compound & space group & system & method & result \\
\hline
Ti$_{2}$Co$_{4}$IrPt & P4/mmm, No. 123 & superlattice, 1/1 stacking & LDA & mean density of states in a window of roughly ±0.4 eV centred on E$_{F}$ 1.059 states/eV per atom \\
Ca$_{2}$Al$_{2}$Ga$_{2}$SnGe & Cmmm, No. 65 & superlattice, 1/1 stacking & LDA & mean density of states in a window of roughly ±0.4 eV centred on E$_{F}$ 0.436 states/eV per atom \\
WB$_{2}$ & R-3m, No. 166 & - & r²SCAN & mean density of states in a window of roughly ±0.4 eV centred on E$_{F}$ 0.267 states/eV per atom \\
Au$_{3}$GaTe$_{2}$Se$_{2}$ & Fmm2, No. 42 & superlattice, 1/1 stacking & r²SCAN & mean density of states in a window of roughly ±0.4 eV centred on E$_{F}$ 0.458 states/eV per atom \\
Co$_{4}$Ni$_{4}$N & Pmm2, No. 25 & superlattice, 2/2 stacking & SOGGA & mean density of states in a window of roughly ±0.4 eV centred on E$_{F}$ 1.244 states/eV per atom; spin polarization near the Fermi level -51.99 %; maximum local spin moment 1.882 μ_B \\
TaMn$_{2}$B & Cmcm, No. 63 & - & r²SCAN & mean density of states in a window of roughly ±0.4 eV centred on E$_{F}$ 0.693 states/eV per atom \\
Hf4S2Se5Te & P3m1 & - & r2SCAN+D3(BJ) & mean density of states in a window of roughly ±0.4 eV centred on E$_{F}$ 0.171 states/eV per atom \\
Mg$_{2}$NiAl & P6$_{3}$/mmc, No. 194 & - & r²SCAN & mean density of states in a window of roughly ±0.4 eV centred on E$_{F}$ 0.348 states/eV per atom \\
Co2Al2Ga & P-3m1 & - & GGA-PBEsol & mean density of states in a window of roughly ±0.4 eV centred on E$_{F}$ 0.746 states/eV per atom \\
TiVB2 & C2/m & 4 + 4 superlattice & GGA-PBEsol & mean density of states in a window of roughly ±0.4 eV centred on E$_{F}$ 0.454 states/eV per atom \\
Ti$_{2}$ZnN MAX phase & - & - & r²SCAN & mean density of states in a window of roughly ±0.4 eV centred on E$_{F}$ 0.490 states/eV per atom \\
Pt$_{2}$CoNi$_{2}$Al$_{3}$ & R3m, No. 160 & - & LDA & mean density of states in a window of roughly ±0.4 eV centred on E$_{F}$ 0.899 states/eV per atom; spin polarization near the Fermi level -42.28 %; maximum local spin moment 1.207 μ_B \\